Simulation summary

[PBEsol] ordered Si₀.₅Ge₀.₅O₂ in Pnc2: E_mix (ref. GeO₂ and SiO₂, both Pbcn) = 19.42 meV per atom